Computed values

The Mössbauer hyperfine parameters of 197Au in NbV₂Au₂ intermetallic (space group I4/mmm) was studied in r²SCAN, where its quadrupole splitting (Au) equals -1.12 mm/s, its field gradient Vzz (Au) equals -10.6 ×10²¹ V/m² and its field gradient's asymmetry (Au) equals 0.07.
The Mössbauer hyperfine parameters of 197Au in barium gold gallium germanide (BaAuGa₂Ge) (space group I4mm) was studied in r²SCAN, where its quadrupole splitting (Au) equals -0.58 mm/s, its field gradient Vzz (Au) equals -5.48 ×10²¹ V/m² and its field gradient's asymmetry (Au) equals 0.00.
Within r²SCAN, the Mössbauer hyperfine parameters of 193Ir in Ru₃IrGa₄ intermetallic (space group Pmmm) is found to have a quadrupole splitting (Ir) of 1.31 mm/s, a field gradient Vzz (Ir) of 8.45 ×10²¹ V/m² and a field gradient's asymmetry (Ir) of 0.21.
Within r2SCAN+rVV10, the Mössbauer hyperfine parameters of 197Au in AuCl₂I₃Rb₆ (space group C2/m) is found to have a quadrupole splitting (Au) of -0.32 mm/s, a field gradient Vzz (Au) of -2.90 ×10²¹ V/m² and a field gradient's asymmetry (Au) of 0.55.
The Mössbauer hyperfine parameters of 197Au in lanthanum yttrium gold silicide (LaYAu₂Si₂) (space group P3̄m1) was studied in r²SCAN, where its quadrupole splitting (Au) equals 4.55 mm/s, its field gradient Vzz (Au) equals 42.9 ×10²¹ V/m² and its field gradient's asymmetry (Au) equals 0.00.
The Mössbauer hyperfine parameters of 197Au in BaMgAu₂ intermetallic (space group R3̄m) was studied in r²SCAN, where its quadrupole splitting (Au) equals 2.21 mm/s, its field gradient Vzz (Au) equals 20.8 ×10²¹ V/m² and its field gradient's asymmetry (Au) equals 0.00.
The 197Au Mössbauer spectrum of CsAuSe4 (space group Cmcm) was studied in r2SCAN+rVV10, where its quadrupole splitting (Au) equals 4.05 mm/s, its field gradient Vzz (Au) equals 38.2 ×10²¹ V/m² and its field gradient's asymmetry (Au) equals 0.00.
The 193Ir Mössbauer spectrum of Ti3IrGa2 (space group P4/mmm) was studied in r²SCAN, where its quadrupole splitting (Ir) equals -3.55 mm/s, its field gradient Vzz (Ir) equals -23.0 ×10²¹ V/m² and its field gradient's asymmetry (Ir) equals 0.00.